{"formula": "Mo6InAs", "sg": "#200", "xc": "r²SCAN", "near-Fermi-level density of states (DOS, window half-width ≈ 0.4 eV) [states/eV per atom]": 0.505}